{"formula": "reaction Ru(EtCp)(dmpd)* + O* → Ru(dmpd)* + cyclo[C(CH2CH3)(O)CHCHCHCH]* on Ru(0001) precovered with 5.0 O per nm²", "case": "1.59 nm² cell, dmpd: 2,4-dimethylpentadienyl", "xc": "rev-vdW-DF2", "remark": "a lower path, on which other bonds change too, may exist; DFT didn't follow the whole path", "Ru-C bond length in the transition state (breaking bond) [Å]": 2.23, "C···O distance in the TS geometry (bond making) [Å]": 2.93, "imaginary frequency of the transition state (magnitude, rigid slab) [cm-1]": 149, "q_Bader(ads) at the TS [e]": -0.39, "ΔE_ZPE‡ for the forward reaction [eV]": -0.04}